## TiTa2V2B6 [No. 65]
r2SCAN meta-GGA results
shear modulus: 237 GPa
Young's modulus: 556 GPa
Poisson ratio: 0.17
density: 8.96 g/cm³
hydrostatic bulk modulus: 284 GPa
universal anisotropy index: 0.10

## ScV2Ru3 [P4/mmm]
r2SCAN meta-GGA results
shear modulus: 99.2 GPa
Young's modulus: 258 GPa
Poisson ratio: 0.30
density: 8.71 g/cm³
hydrostatic bulk modulus: 213 GPa
universal anisotropy index: 0.11

## Ba2Pd2Si [No. 43]
r2SCAN meta-GGA results
shear modulus: 16.8 GPa
Young's modulus: 45.3 GPa
Poisson ratio: 0.34
density: 6.61 g/cm³
hydrostatic bulk modulus: 45.7 GPa
universal anisotropy index: 1.1

## Zr2Al3C4 [No. 194]
r2SCAN meta-GGA results
shear modulus: 163 GPa
Young's modulus: 384 GPa
Poisson ratio: 0.18
density: 4.79 g/cm³
hydrostatic bulk modulus: 200 GPa
universal anisotropy index: 0.04
observed: Zr2Al3C4 (P63mc): shear modulus 152 GPa (ceramic), Young's modulus 362 GPa (ceramic), density 4.73 g/cm³ (ceramic), bulk modulus 195 GPa (ceramic)